revTPSS predicts that a sheet of Bi3Sb2AsSe3Te6 (remark: doubtful: it includes the strain energy of another functional's geometry) has an energy of mixing from BiSbSeTe2 and BiAsSeTe2 as such sheets of 8.920 meV/atom.